First-principles data

[PBE+D4] Al2CS (space group R3m), +1% uniaxial strain along [1-100], other dimensions held: calculated smallest direct gap = 1.787 eV
[DFT (PBEsol)] AgAuO (space group Cmme): mass per unit volume = 10.39 g/cm^3, mean NN distance = 2.034 angstrom, unit-cell parameter a = 6.367 angstrom, b lattice parameter = 7.595 angstrom, unit cell dimension c = 4.241 angstrom, mean bond length between the Au site and its 2 nearest neighbours = 1.999 angstrom
[hybrid DFT (HSE06)] ScAlO3 (space group C2/m, monoclinic): calculated smallest direct gap = 6.436 eV
[hybrid DFT (HSE06)] Na2BiVO6 (space group R3, rhombohedral), fixed Na2BiNbO6 cell: calculated smallest direct gap = 2.076 eV